According to r²SCAN, TiCoNiAl in P4/nmm, no. 129 has a density of states N(E) averaged over approximately E_F ± 0.4 eV of 0.716 states/eV per atom.
At the r²SCAN level, V4Pd4AgAu3 in C2, no. 5 shows a density of states N(E) averaged over approximately E_F ± 0.4 eV of 0.854 states/eV per atom, a spin polarisation in the vicinity of the Fermi level of 34.15 % and a largest single-site spin moment (m_max) of 1.478 μ_B.